When the (001) face of Co5Mn6Ni [Immm] (thickness t = 18.0 Å) is calculated with GGA-PBEsol, the work function is 4.8 eV.

We ran r²SCAN on the point defect Cl_N in NOY2 [R-3m] (1 out of 7) and found that its energy of substitution is 3.0 eV.

We ran r2SCAN+rVV10 on the point defect C_B in BFeNi [Pnma] (1 out of 8) and found that its mean density of states in a window of roughly ±0.4 eV centred on E_F is 0.419 states/eV per atom, its spin polarization around the Fermi energy is -50.17 %, its net spin magnetic moment per cell is 21.98 Bohr magnetons and its largest single-site spin moment (m_max) is 2.699 Bohr magnetons.

When MoAl [Fd-3m] is calculated with LDA, the mean density of states in a window of roughly ±0.2 eV centred on E_F is 0.289 states/eV per atom.

When Ga4In2SeTe5 [Cm] is calculated with r2SCAN+D3(BJ), the reciprocal of the direction-averaged inverse hole effective mass is 0.373 m_e.

When C3La2MoW [Cm] is calculated with GGA-PBEsol, the mean density of states in a window of roughly ±0.4 eV centred on E_F is 0.479 states/eV per atom.

We ran GGA-PBEsol on the neutral point defect S_Cu in Cu3PS4 (copper thiophosphate) [P-43m] (32-atom supercell, elemental reference states) and found that its formation energy is 2.1 eV.

We ran GAM on the (110) face of KLiO [Cmce] (thickness t = 12.8 Å) and found that its ionization energy is 2.7 eV.

We ran GGA-PBEsol on a (100) film of MnAu3 (about 8 Å thick, with Ag for the outermost Au) and found that its mean density of states in a window of roughly ±0.2 eV centred on E_F is 0.546 states/eV per atom and its largest single-site spin moment (m_max) is 4.193 Bohr magnetons.

We ran MS1 on the (010) face of BGaInP3 [Cm] (thickness t = 9.1 Å) and found that its EA is 4.1 eV.

When the (110) face of AlCu2Pt [F-43m] (thickness t = 4.2 Å) is calculated with r2SCAN+SOC (remark: doubtful), the mean density of states in a window of roughly ±0.2 eV centred on E_F is 0.389 states/eV per atom.

When the neutral point defect Nb_Ti in NbSi2Ti2 [P4/mbm] (supercell size: 30 atoms) is calculated with EV93, the mean density of states in a window of roughly ±0.4 eV centred on E_F is 0.474 states/eV per atom.

When the (001) face of INZn2 [Pnma] (thickness t = 11.8 Å) is calculated with LDA, the EA is 4.7 eV.

When the (010) face of AsGa3In2P4 [Cm] (thickness t = 8.0 Å) is calculated with MS-PBEl (remark: doubtful: it includes the strain energy of another functional's geometry), the surface formation energy is 0.6 J/m^2.

We ran r²SCAN on the point defect Se_Br in a sheet of BrI2La (1 out of 8) and found that its ionization energy is 6.6 eV.

We ran LDA on the neutral point defect V_Pd in a sheet of GePdSe4 (supercell size: 36 atoms) and found that its work function is 5.9 eV.